DFT results

an O vacancy with added 2 H near the interface of amorphous SiO₂ on amorphous InGaZnO₄ (model 2) (d_int = 5.7 Å (in a-SiO₂, from interface #2)) was studied in HSE06 (remark: one site in one model; shallow levels aren't counted; the passivant doesn't stay bonded at the defect; includes a wider rearrangement of the stack), where its stable charge with the Fermi level at the VBM of amorphous InGaZnO4 equals 4 e and its stable charge with the Fermi level at the CBM of amorphous InGaZnO4 equals 0.00 e.